DFT results

According to r²SCAN+rVV10, RbLiOsBr6 [P312] has an electron effective mass in the ab plane of 7.2 m_e.
At the r²SCAN+U level, Ac2MnInO6 [C2/m] shows an effective mass of electrons along the crystallographic b axis of 1.2 m_e, an effective mass of electrons at an angle of 7° to the normal of the (100) plane of 1.4 m_e and an electron effective mass along a direction 7° from [001] of 2.8 m_e.
According to DFT (r2SCAN), Ba7Sr5W4N16 [P21] has an a-axis electron effective mass of 0.70 m_e, an effective mass of electrons along the crystallographic b axis of 0.98 m_e and an electron m* (∥ c) of 17 m_e.
According to r²SCAN+rVV10, Cs3PaSe8 [I-42m] has an electron effective mass in the ab plane of 8.0 m_e and an electron m* (∥ c) of 11 m_e.
At the r²SCAN+rVV10 level, K3La2NdTe6 [C2/m] shows an effective mass of electrons along the crystallographic b axis of 0.50 m_e, an a-axis electron effective mass of 0.50 m_e and an electron effective mass perpendicular to the ab plane of 0.68 m_e.
At the r²SCAN+rVV10 level, Cs2PtP2 [Cmcm] shows an a-axis electron effective mass of 0.57 m_e, an effective mass of electrons along the crystallographic b axis of 0.89 m_e and an electron m* (∥ c) of 0.90 m_e.
According to DFT (r2SCAN), CsNpNbO6 [Imma] has an a-axis electron effective mass of 2.0 m_e, an electron m* (∥ c) of 2.1 m_e and an effective mass of electrons along the crystallographic b axis of 2.4 m_e.
At the DFT (r2SCAN) level, NaSeO2Br [P2_1/m] shows an effective mass of electrons along the crystallographic b axis of 0.21 m_e, an electron effective mass along a direction 13° from [001] of 1.7 m_e and an effective mass of electrons at an angle of 13° to the normal of the (100) plane of 20 m_e.